HSE06 run on alpha-Al2O3, substitutional N impurity at the O site neighboring a substitutional N impurity at the O site (N_O–N_O), charge -1, spin 1/2, about C1 symmetry, nucleus: Al with 5 O at 1.87 to 1.98 Å and 1 N at 1.88 Å, 1.88 Å from the atom with the most spin (remark: the isotropic part lacks core polarization) finished: ²⁷Al isotropic hyperfine coupling constant = -17.7 MHz, b(²⁷Al) = (A∥ − A_iso)/2 = 1.51 MHz
PBEsol on HSE06 geometries run on wurtzite AlN (space group P63mc), vacancy of N, charge +2, spin 1/2, about C3v symmetry, nucleus: Al with 4 N at 1.87 to 1.92 Å, 2.97 Å from the atom with the most spin, mean of 6 alike (remark: rough, as it's sensitive to the k-mesh; the isotropic part lacks core polarization) finished: ²⁷Al isotropic hyperfine coupling constant = 8.32 MHz, b(²⁷Al) = (A∥ − A_iso)/2 = 0.51 MHz